At the HISS+SOC level, Ag1 Ba1 Ga1 Pd1 [No. 160] shows a calculated band gap Eg of 0.00 eV.